Simulation summary

At the PBEsol level, InGa2P3 (space group P3m1) shows a mh* (harmonic average over directions) of 0.195 m0. At the PBE level, LaLuTa2O8 (space group P-1) (2 + 2 superlattice) (remark: doubtful) shows a mh* (harmonic average over directions) of 2.268 m0. According to PBEsol, tetragonal SnHfPbBaO6 (space group P4/mmm, tetragonal) (2 + 2 superlattice) (remark: doubtful) has a mh* (harmonic average over directions) of 1.651 m0. At the MS2 level, triclinic Ge2SnSiO8 (space group P1, triclinic) (1 + 1 superlattice) shows a mh* (harmonic average over directions) of 3.402 m0. At the r2SCAN level, trigonal Zn2HgCdS2Se2 (space group P3m1, trigonal) (2 + 2 superlattice) shows a mh* (harmonic average over directions) of 0.344 m0. According to PBE, orthorhombic NbTaN2 (space group Imm2, orthorhombic) (3 + 3 superlattice) has a mh* (harmonic average over directions) of 0.197 m0. At the r2SCAN level, LiSbSe2 (space group Pmmn) (remark: doubtful) shows a mh* (harmonic average over directions) of 0.251 m0. At the LDA level, tetragonal AgNaTe (space group P4/nmm, tetragonal) (remark: doubtful: the gap is so narrow that the bands may be inverted) shows a mh* (harmonic average over directions) of 0.120 m0.